Formula & Space group & Case & Theory & Remark & Result \\
\hline
low-density a-InGaZnO4 model with ρ = 4.75 g·cm⁻³ & - & O atom (bonded to 1 In and 2 Ga; 2.64 Å from the defect) at an O vacancy holding one H (charge -1; as H on metal; the missing O was bonded to 2 In and 1 Ga; nearest metals Ga at 1.6 Å, In at 2.3 Å, Ga at 3.3 Å, In at 3.6 Å and In at 3.7 Å) & r2SCAN meta-GGA & such values missed their lab check; a learned potential made the glass; metals trap two of the electrons, and in HSE06 such forms are almost never as stable as charge +1 & ¹⁷O C_Q 5.39 MHz; electric-field-gradient (EFG) asymmetry η 0.25 \\
amorphous SiOCN with 11% H (modelled as Si40O40N18C10H14) & - & reaction Si-N + H2 → Si-H + H-N of one molecule with one Si-N bond, at one 1.75 Å bond picked for a low product, with the attacked Si bonded to 2 O and 2 N, and the leaving N to 3 Si at angles of 125° and 126° to the bond & PBE0-D3(BJ) on r²SCAN+rVV10 geometries & the glass is a bond-switching model & calculated Γ-point band gap of the cell before the molecule is introduced 6.04 eV; calculated reactant-state energy gap of the cell at the Gamma point (molecule alongside) 6.04 eV; calculated supercell bandgap at the Γ point in the transition state 6.05 eV; calculated Eg (supercell, Γ, product state) 5.95 eV \\
interstitial H near the interface of amorphous HfO2 on amorphous In3GaZn2O8 & - & 3.0 Å into the amorphous In3GaZn2O8 from interface 1, bonded to 1 O at charge +1, bonded to 1 Hf + 1 Zn at charge -1 & TASK & one site in one model; a metastable level in HSE06; the glass itself may hold the carrier; its depth differs with its charge; the same calculation in HSE06 missed its lab check & (0/-1) charge transition level above the VBM of amorphous In3GaZn2O8 0.03 eV \\
pristine Ru(0001) & - & band of the C-N stretch of NH bonded to C and Ru (mixed with the bend of CH bonded to two C and Ru; one mode per cell) at the reacting site after the step aniline → NHPh* + H* (aniline dissociates at a bond to H), 1.0 nm² cell & rev-vdW-DF2 & not checked against measurements; the product may have lower forms & infrared intensity per cell for polarization perpendicular to the surface 0.8 km/mol \\
amorphous InZnO_x (In/Zn = 1/3) & - & Zn atom (bonded to 4 O; 2.66 Å from the defect) at interstitial H (charge +1; as a hydroxyl; nearest metals Zn at 2.3 Å, Zn at 2.3 Å, Zn at 2.5 Å, Zn at 2.5 Å and In at 2.6 Å) & r2SCAN meta-GGA & such values missed their lab check; a learned potential made the glass & ⁶⁷Zn quadrupolar coupling constant C_Q -5.8 MHz; electric-field-gradient (EFG) asymmetry η 0.87 \\
bare Cu(111) & - & tris(dimethylamino)(methyl)silane adsorbed, 0.88 nm² cell & optB88-vdW//r²SCAN+rVV10 & not checked against measurements & adsorption energy for molecular (undissociated) adsorption, negative if favorable -0.79 eV \\
BaIn9Ir2 & #191 & r2SCAN structure & DFT (PBEsol) & - & average Fermi velocity 6.55 ×10⁵ m/s \\
Ca substituting for Al at the 180° domain wall on (10-10) in wurtzite AlN & - & the zigzag inversion boundary IDB*, charge -1, one defect per 185 Å² of wall & r²SCAN+rVV10 & not checked against measurements; uncorrected for its images' field, which can attract the wall & trapping energy of the defect at the domain wall, positive if attractive 0.146 eV; absolute domain-to-domain energy difference of the defect 0.000 eV \\
SiH2CH3* → CH3* + SiH2* on Co/Si-terminated CoSi(100) & - & - & r²SCAN+rVV10//rev-vdW-DF2 & the same calculation in rev-vdW-DF2 missed its lab check; the slab's lower magnetic state isn't used & activation energy from the adsorbed reactant 0.82 eV \\
wurtzite GaN & P63mc & Al on Ga's site next to interstitial H, charge -1, atom: Al with 1 H at 1.76 Å and 4 N at 1.92 to 1.99 Å, part of the defect & r²SCAN ΔSCF & such values missed their lab check, which had only other elements & Al 2p core-level binding energy shift relative to substitutional Al on the Ga site in charge state 0 -0.63 eV; initial-state contribution to the Al 2p core-level shift relative to substitutional Al on the Ga site in charge state 0 -0.54 eV; final-state relaxation contribution to the Al 2p BE shift (reference: Al on the Ga sublattice at charge 0) -0.09 eV \\
SiGe (F-43m) with N on 1.56% of the Si sites (3.7×10²⁰ cm⁻³) & - & ordered alloy, periodic array of neutral dopants, at the undoped r2SCAN lattice & r2SCAN meta-GGA & not checked against measurements & average relative change in lattice parameter for an unconstrained cell -0.233 %; lattice strain Δa/a0 normalised by the number of dopant atoms per unit volume -6.35 Å^3; calculated shift in band-gap energy when only the dopants' lattice strain is included -0.011 eV \\
Ir & #225 & nitrogen diffusing interstitially, under 1 bar each of NH3 and H2, as if the solution stayed dilute and no compound formed & PBEsol + harmonic transition-state theory on rescaled r²SCAN geometries and vibrations & the same calculation in r2SCAN missed its lab check on diffusivities & log10 permeability in atoms/(m·s) at 100 °C -56.3; log10 permeability in atoms/(m·s) at 400 °C -20.6; log10 permeability in atoms/(m·s) at 800 °C -3.8 \\
single Ag atom on free-standing monolayer 1H-WS2 with one S of the top layer substituted by O & - & where it lands from above, in a periodic sheet of 81 atoms & HSE06+rVV10 on r²SCAN+rVV10 geometries & - & energy of the highest occupied state referenced to the atom-side vacuum level -4.46 eV; LUMO energy relative to the vacuum level on the atom's side -3.82 eV \\
amorphous SiO2 (1.4 free OH per nm²) & - & ligand transfer O* + TiF4 → O-TiF3* + F*, which hands F to a top Si atom (originally bonded to 4 O), 1.45 nm² cell & rev-vdW-DF2//r²SCAN+rVV10 & not checked against measurements; one patch of a glass that a learned potential made; the site is in a strained three-membered ring; the surface is metastable, as it has a lower form & E_ads before reaction (negative = bound) -0.75 eV; reaction energy relative to the separated reactants -1.61 eV \\
unsupported (001) nanosheet comprising 6 cationic layers of orthorhombic Pca21-HfO2 & - & polar axis c, 1×2 cell, with 2 × (OH⁻ added on the positive face and H⁺ added on the negative face), doped with 2 Sm for Hf and 1 O vacancy per 52 Å² cell, dopants in the outermost cation layer at the polarization's positive face & PBEsol on r²SCAN+rVV10 geometries & the same calculation in r2SCAN+rVV10 missed its lab check; includes a lasting rearrangement of the host; the doped film is only metastable with the dopants in the middle & segregation energy from the film's middle (negative if favorable) -0.353 eV per Sm \\
reaction Ni(Me-amd)* + H* → Ni* + HMe-amd* on Ni/Si-terminated NiSi(111) & - & HMe-amd: N,N'-dimethylacetamidine, Me-amd: N,N'-dimethylacetamidinate & optB88-vdW//rev-vdW-DF2 & this method puts whole depositions too far uphill & energy of reaction with all species adsorbed separately 0.31 eV \\
Cu2O(100) with 5.6 bridging OH/nm² (model of native copper oxide) & - & reaction [C6H6N]* + HfCl4 → Cl* + [C6H6N]HfCl3 at a full inhibitor layer of aniline (bound by aniline + OH* → C6H6N* + H2O; 4.2 per nm²), 1.43 nm² cell & rev-vdW-DF2//r²SCAN+rVV10 & not checked against measurements; from a constrained structure, not a true saddle & apparent barrier (transition state vs. separated reactants) 1.29 eV; ΔE‡ (from the adsorbed state) 1.63 eV \\
amorphous In-Ga-Zn oxide (In:Ga:Zn = 1:1:4) & - & O atom (neighbours Ga at 1.90 Å (which has 4 O), Zn at 1.94 Å (4 O), Zn at 1.98 Å (3 O), Zn at 2.05 Å (3 O); 3.17 Å from the defect) at an O vacancy (charge 0; the missing O was bonded to 4 Zn; nearest metals Zn at 1.5 Å, Zn at 1.8 Å, Zn at 1.9 Å, Zn at 3.2 Å and Zn at 3.3 Å) & LAK on r²SCAN geometries & such values missed their lab check; a learned potential made the glass; the sign means little, as η is near 1 & ¹⁷O C_Q -2.03 MHz; electric-field-gradient (EFG) asymmetry η 0.96 \\
3C-SiC:Ga (F-43m, 0.926% of C sites, [Ga] = 4.5×10²⁰ cm⁻³) & - & periodic array of neutral dopants, at the undoped r2SCAN lattice, no spin-orbit coupling & LAK on r²SCAN geometries & not checked against measurements & calculated mean in-gap impurity-band position ⟨EIB⟩ − E_VBM (minority spin) 1.17 eV; calculated E_bottom(in-gap impurity band, minority spin) − E_VBM 1.12 eV; calculated top of the spin-down (minority) in-gap impurity band, referenced to the valence band top 1.22 eV; in-gap impurity band (IB) occupancy for minority spin 67 %; Ga character of the minority-spin in-gap impurity band 30 %; proportion of the impurity-induced minority-spin gap states on the gallium atom's nearest neighbours 26 % \\
fcc Ag & - & r2SCAN structure & DFT (PBEsol) & - & ballistic-limit conductance per cross-sectional area, current crossing the (001) plane 0.851 ×10¹⁵ S/m²; ballistic-limit conductance per cross-sectional area, current crossing the (110) plane 0.904 ×10¹⁵ S/m²; ballistic-limit conductance per cross-sectional area, current crossing the (111) plane 0.861 ×10¹⁵ S/m² \\
elementary step Al(acac)(N(CH3)2)2* → Al(acac)(N(CH3)2)* + N(CH3)2* over RhAl(110) with mixed Al/Rh termination & - & acac: acetylacetonate & r²SCAN+rVV10//rev-vdW-DF2 & the same calculation in rev-vdW-DF2 missed its lab check & activation energy from the adsorbed reactant 0.54 eV; ETS relative to the gas-phase reactant -2.15 eV \\
the aqueous equilibrium [Zn(C4H5O6)(H2O)4]⁺ + H2O ⇌ [Zn(C4H4O6)(H2O)5] + H⁺ & - & ligand, in any protonation state: L-tartrate & LC-ωPBE-D3(BJ)/SMD//B3LYP-D4 with no outer waters and a literature proton hydration energy & the same calculation in ωB97M-V/SMD missed its lab check; the method's mean absolute error on like measurements is 4.1 log units & acid dissociation exponent at 25 °C 4.4 \\
third transition state (TS3) in the mechanism by which HF breaks the Si–N bond of Si(NH2)3-NHBH2 (a cluster representing SiBN) in water & - & 3 further explicit waters, etchant at 1 mol/L, associative path; at this point: Si-N breaks and 2 H transfers & B3LYP-D4/C-PCM & - & Si-N bond distance (bond to the leaving group) 2.014 Å; imaginary frequency magnitude 582 1/cm \\
a-Al2O3 with an OH site density of 7.2 sites/nm² & - & reaction O-H* + MoCp2H2 → O-MoH2(C5H5)* + CpH (MoCp2H2 = bis(cyclopentadienyl)dihydridomolybdenum) at a full inhibitor layer of aniline (bound by aniline + OH* → C6H6N* + H2O; 4.5 per nm²), 1.11 nm² cell, gas at 10 Pa & transition-state theory on HSE06-D3(BJ)//r²SCAN+rVV10 & not checked against measurements; from a constrained structure, not a true saddle; one patch of a glass that a learned potential made; the slab has a lower form; with estimated vibrations & log k (base 10, k in s⁻¹) for the surface reaction from the adsorbed state at 250 °C -60.4 \\
the gas-phase dissociative ionization e⁻ + InF2(NH2) → InF2 + NH2⁺ + 2 e⁻ & - & - & ωB97M-V//ωB97X-D3(BJ) & not checked against measurements & thermochemical threshold at 0 K 14.01 eV \\
Ni adatom on Ni/Si-terminated δ-Ni2Si(001) & - & ideal cut, lowest-energy termination & PBEsol + transition-state theory with r²SCAN vibrations & the same calculation in r2SCAN missed its lab check on pure metals' adatoms; this ideal face wouldn't be stable in equilibrium & log10 of the surface-defect hopping diffusivity in cm²/s at 300 °C, parallel to [010] -8.1 \\
Mg-Ti co-doped wurtzite AlN with 8.33% Mg and 8.33% Ti on the cation sites & - & (0001) film at -1% biaxial strain, one quasi-random Al40Mg4Ti4N48 cell, single domain & r²SCAN+rVV10 & not checked against measurements & stiffness tensor element c11 384 GPa; stiffness tensor element c12 155 GPa; stiffness tensor element c13 117 GPa; stiffness tensor element c33 341 GPa; stiffness tensor element c44 107 GPa \\
(10-14) MgCl2 & - & reaction Mg* + 2 Cl* + PMe3(g) → Mg vacancy + MgCl2(PMe3)(g) at a top Mg atom (originally bonded to 5 Cl), 1.56 nm² cell & rev-vdW-DF2//r²SCAN+rVV10 & not checked against measurements & ΔE_rxn per atom removed (overall reaction) 2.01 eV \\
a free-standing (100) film of 6 cation layers cut from monoclinic (P21/c) Hf0.5Zr0.5O2 & - & Hf and Zr in alternate planes, at +3% biaxial strain, bare & one-shot HSE06 on r²SCAN+rVV10 orbitals and geometries & this method missed its lab check; the k-mesh can miss a band edge & average bulk-referenced IP of the two surfaces 8.54 eV \\
gas-phase dissociative attachment (e + ZrO(OH) → OH⁻ + ZrO) & - & - & ωB97M-V//ωB97X-D3(BJ) & not checked against measurements; a ground state's spin is unsure; spin-contaminated & thermochemical threshold at 0 K 3.40 eV \\
bare monoclinic ZrO2(-111) & - & etch step *OH + *OH → *O + H2O(g) (H2O forming from OH and a neighbouring OH; once the site has reacted with 2 HBr), 1.33 nm² cell & rev-vdW-DF2//r²SCAN+rVV10 & not checked against measurements; a higher saddle may lie on the way; the initial surface may have a lower form; the saddle covers only a later part of the step; the saddle covers only part of the step & reverse activation energy from the adsorbed products 0.45 eV \\
Ni4SiY & #65 & with the a axis shorter than b & r²SCAN + Boltzmann transport & this method missed its lab check & electron-phonon resistivity at 295 K along [100] 19.1 micro-ohm cm; ρph along the b axis at 295 K 11.8 micro-ohm cm; c-axis phonon-limited resistivity at 295 K 14.9 micro-ohm cm; directionally averaged electron-phonon resistivity at 295 K 14.7 micro-ohm cm \\